DFT results

| Compound | Space group | Case | Functional | Remark | Substitution energy [eV] |
|---|---|---|---|---|---|
| AlB2P2As | No. 5 | N-for-P substitution (next to 2 Al and 2 B), sublattice concentration 1/12 | r²SCAN+rVV10 | - | 0.2 |
| scandium gallium silicide (Sc5Ga2Si) | No. 69 | Nb-for-Sc substitution (11-fold site), sublattice concentration 1/20 | DFT-PBEsol | - | 0.7 |
| Fe-Co-Pd-Ni compound Fe3Co3PdNi9 | No. 6 | Ag-for-Co substitution (next to 1 Co, 2 Fe, 7 Ni and 2 Pd), sublattice concentration 1/6 | DFT-r2SCAN | - | 1.0 |
| MgCrO4 (magnesium chromate) | No. 12 | P-for-O substitution (site 3 of 5), sublattice concentration 1/32 | MS0 | doubtful: it includes the strain energy of another functional's geometry | 2.6 |
| Zn2SeMoO7 | No. 4 | As-for-O substitution (site 6 of 7), sublattice concentration 1/28 | DFT-HSE06 | - | 5.2 |
| tetragonal SrCuO2 | - | Sc-for-Sr substitution, sublattice concentration 1/8 | DFT-HSE06 | - | -2.0 |
| Nb6CN5 | P-6m2 | Sn substituting for Nb (site 1 of 3), 1 in 24 | DFT-PBEsol | - | 5.0 |
| Te (tellurium) | No. 19 | Bi on a lattice site (site 2 of 4), sublattice concentration 1/32 | DFT-HSE06 | doubtful: it includes the strain energy of another functional's geometry | 0.5 |
| Ni3Ti-type TiPd3 | - | Mg-for-Ti substitution (site 2 of 2), sublattice concentration 1/12 | DFT-r2SCAN | doubtful | -0.2 |
| copper nickel zinc telluride (Cu2NiZnTe4) | No. 121 | Bi-for-Te substitution, sublattice concentration 1/16 | DFT-r2SCAN | - | 1.1 |
| CuSeO4 (copper selenate) | No. 15 | Ta-for-Se substitution, sublattice concentration 1/6 | N12 | doubtful: it includes the strain energy of another functional's geometry | -5.4 |
| L12 VRh3 | - | W-for-vanadium substitution, sublattice concentration 1/8 | DFT-r2SCAN | - | 0.6 |
| In2Se | P63/mmc | Pb substituting for In, 1 in 16 | MACE-MPA-0 (machine-learned potential) | - | 0.2 |
| cesium barium cadmium telluride (Cs2BaCd2Te4) | No. 2 | Se-for-Te substitution (3-fold site), sublattice concentration 1/12 | DFT-PBEsol | - | -0.3 |
| lanthanum rhodium phosphide (LaRh2P2) | No. 69 | As-for-P substitution (4-fold site), sublattice concentration 1/12 | DFT-HSE06 | - | 0.6 |
| strontium palladium phosphide (Sr2Pd4P3) | No. 119 | Te-for-P substitution (4-fold site), sublattice concentration 1/15 | DFT-r2SCAN | - | 0.5 |
| Ag4Zn2Al | Cmmm | Si substituting for Al, 1 in 4 | DFT (LDA) | doubtful: it includes the strain energy of another functional's geometry | 0.7 |
| barium tantalum ruthenium oxide (Ba2TaRuO6) | No. 65 | F-for-O substitution (next to 2 Ru), sublattice concentration 1/18 | DFT-PBEsol | doubtful: it relaxed to a cell whose proportions differ from the given one's by over 8% | -0.2 |
| scandium carbide (Sc3C2) | No. 167 | Ti-for-Sc substitution, sublattice concentration 1/18 | SevenNet-l3i5 (machine-learned potential) | - | -0.5 |
| Ta4Al2CN | No. 164 | S-for-N substitution, sublattice concentration 1/4 | DFT (LDA) | doubtful: it includes the strain energy of another functional's geometry | 3.1 |
| TiV2MoN4 | P3m1 | Sb substituting for Mo, 1 in 4 | DFT-PBEsol | - | 5.8 |
| Hf-Co-Cu compound Hf3Co2Cu | No. 123 | Cd-for-Cu substitution, sublattice concentration 1/4 | DFT-PBEsol | doubtful: the cells may be in different spin or electronic states, so their differences needn't come from the stated change | 0.8 |
| hafnium palladium telluride (HfPd2Te6) | No. 164 | Mo-for-Pd substitution, sublattice concentration 1/8 | rVV10 | - | 1.0 |
| Hf-Pd-Ag compound HfPd6Ag | No. 123 | Mg-for-Ag substitution, sublattice concentration 1/4 | DFT-HSE06 | doubtful: it includes the strain energy of another functional's geometry | -2.1 |